Simulation summary

Q: What does PET-MAD-S 1.6 (machine-learned potential) give for Sc2In (space group P63/mmc)?
A: The volume is 23.1 A^3/atom.